| compound | space group | system | functional | remark | electron affinity [eV] |
|---|---|---|---|---|---|
| magnesium germanium nitride(11-20) | P3m1 | 8.0 Å film | PBEsol | - | 4.2 |
| LiNa<sub>2</sub>F<sub>3</sub>(10-10) | P-3m1 | 8.2 Å film | PBE+D4 | - | 1.7 |
| indium disilicate(1 1 0) | C2/m | 10.5 Å film | PBE | - | 5.2 |
| Mg<sub>2</sub>AsI(11-20) | R3m | 6.6 Å film | LAK | doubtful: the cell's symmetry or starting geometry may have kept it from a lower structure | 3.3 |